Simulation summary

We ran r²SCAN on Be on In's site next to P on In's site in zinc-blende InP (F-43m) (charge -1, Cs symmetry, local vibrational mode: the 5th highest of 13 found about its light atoms) (remark: further local modes may be missing; the cell may be too small; may lie within the host's longitudinal optical band) and found that its harmonic frequency is 352 cm-1.
We ran PBEsol at r2SCAN's lattice on the O-Si pair (O_i–Si_Y) in C-type Y2O3 (charge +1, C1 symmetry, local vibrational mode: the 2nd highest of 5, mainly a stretch of O-Si) (remark: its lab check passed, but had no case like this) and found that its harmonic frequency is 852 cm-1.
We ran HSE06-D3(BJ) on the band of the antisymmetric deformation of CH3 bonded to Si (6 modes per cell) at the reacting site after the step O-H* + SiMe3(NMe2) → O-SiMe3* + HNMe2 on α-cristobalite SiO2(101) with 4.9 single silanols per nm² (1.6 nm² cell) (remark: such values missed their lab check in r2SCAN+rVV10; the product may have lower forms) and found that its intensity-weighted ⟨ν̃_harm⟩ is 1459 cm-1.
We ran rev-vdW-DF2 on the band of the skeletal bend at Mo bonded to Cl and four O (mixed with the skeletal bend at Hf bonded to seven O; one mode per cell) at the reacting site before the step O-H* + O-MoO2Cl* → (O)2MoO2* + HCl (earlier: MoO2Cl2 binds at O-H and loses Cl as HCl) on hydroxylated monoclinic HfO2(-111) with terminal and bridging OH densities of 2.3 and 2.3 nm⁻² respectively (1.3 nm² cell) (remark: such values missed their lab check in r2SCAN+rVV10; other bonds also changed, which the equation doesn't show; less sure, as it couples to atoms that were held) and found that its harmonic vibrational frequency is 294 cm-1.
When the N-N pair (N_O–N_O) in rhombohedral LaAlO3 (No. 167) (charge 0, C1 symmetry, local vibrational mode: the only one found about its light atoms) is calculated with HSE06 at r2SCAN's lattice (remark: its lab check passed, but had no case like this), the harmonic frequency is 827 cm-1.
We ran PBEsol at r2SCAN's lattice on Si on Al's site next to interstitial N in wurtzite AlN (P63mc) (charge 0, Cs symmetry, local vibrational mode: the highest of 2, an asymmetric N-N-Si stretch) and found that its harmonic frequency is 1198 cm-1.
We ran r2SCAN+rVV10 on a gain peak (mostly the C-H stretch of CH3 bonded to N) in the infrared difference spectrum (after less before, reacting groups only, field normal to the surface, 20 cm-1 line width) of the step HfCp(NMe2)3 → Hf(C5H5)(NMe2)2* + NMe2* on clean (100) face of silicon with p(2×2)-ordered buckled dimers (1.2 nm² cell) (remark: the product may have lower forms) and found that its harmonic vibrational frequency is 2986 cm-1.
When the band of the bend of OH bonded to three La (mixed with the bend of OH bonded to two La; the 3rd highest in wavenumber of 3 such; 5 modes per cell) at the reacting site before the step O-H* + MoO2Cl2 → O-MoO2Cl* + HCl on hydroxyl-terminated hexagonal La2O3(0001) with a surface OH density of 10.0 nm⁻² (1.2 nm² cell) is calculated with r2SCAN+rVV10 (remark: such values missed their lab check in r2SCAN+rVV10; one of several forms of this termination; less sure, as it couples to atoms that were held), the intensity-weighted ⟨ν̃_harm⟩ is 530 cm-1 and the harmonic wavenumber after deuteration (H → D) is 412 cm-1.
When the band of the O-H stretch of weakly hydrogen-bonded OH bonded to Ga (one mode per cell) at the reacting site before the step O-GaMe2* + H2O → O-GaMe(OH)* + CH4 (earlier: GaMe3 binds at O-H and loses Me as CH4) on a-InGaZnO4 with 6.9 surface OH sites per nm² (1.2 nm² cell) is calculated with r2SCAN+rVV10 (remark: such values missed their lab check in r2SCAN+rVV10; one small patch, and a learned potential made the glass), the harmonic vibrational frequency is 3696 cm-1 and the harmonic wavenumber after deuteration (H → D) is 2691 cm-1.
We ran rev-vdW-DF2 on the band of the bend of OH bonded to two Zr (the highest in wavenumber of 4 such; one mode per cell) at the reacting site after the step O-H* + MoO2Cl2 → O-MoO2Cl* + HCl on hydroxylated m-ZrO2(001) (7.5 μ-OH per nm²) (1.1 nm² cell) (remark: such values missed their lab check in r2SCAN+rVV10; the product may have lower forms) and found that its harmonic vibrational frequency is 1138 cm-1.
When the band of the antisymmetric N-H stretch of hydrogen-bonded NH2 bonded to Si (one mode per cell) at the reacting site after the step N-H* + Si(nPr)(OMe)3 → N-Si(nPr)(OMe)2* + MeOH on (0001)-oriented β-Si3N4 with 6.0 NH2 and 6.0 NH surface species per nm² (1.5 nm² cell) is calculated with PBEsol (remark: such values missed their lab check in r2SCAN+rVV10; the product may have lower forms), the harmonic vibrational frequency is 3474 cm-1.
We ran r²SCAN on the Y-P pair (Y_Ge–P_Ge) in α-quartz GeO2 (charge 0, C1 symmetry, local vibrational mode: the 5th highest of 9, in a phonon gap) (remark: its lab check passed, but had no case like this) and found that its harmonic frequency is 670 cm-1.
When the band of the symmetric C-H stretch of CH3 bonded to N (2 modes per cell) at the reacting site after the step Si-H* + Hf(NEtMe)4 → Si-Hf(NEtMe)3* + HNEtMe on hydrogen-covered (100) face of Si0.5Ge0.5 (2×1 phase, one H bound to each dimer atom) (1.2 nm² cell) is calculated with PBEsol (remark: one random arrangement of the alloy; the product may have lower forms), the intensity-weighted ⟨ν̃_harm⟩ is 2851 cm-1.
When the N-N pair (N_Se–N_Se) in 2H-WSe2 (No. 194) (2H polytype, at the measured lattice, charge 0, Cs symmetry, local vibrational mode: the 2nd highest of 8, shared by the defect's N and N) is calculated with PBEsol, the harmonic frequency is 588 cm-1.
When the band of the up-and-down vibration of H bonded to three Mo (mixed with the in-plane vibration of H bonded to three Mo; one mode per cell) at the reacting site before the step Me* + H* → CH4 (earlier: CH4 dissociates at a bond to H) on bare Mo(110) (1.1 nm² cell) is calculated with PBEsol (remark: such values missed their lab check in r2SCAN+rVV10), the harmonic vibrational frequency is 1130 cm-1.
When a P dopant on a S site (P_S) in cubic ZnS (charge -1, Td symmetry, local vibrational mode: the highest of 2, 3-fold degenerate) is calculated with r²SCAN, the harmonic frequency is 396 cm-1 and the ω_harm (64-site cell, 1 k-point) is 398 cm-1.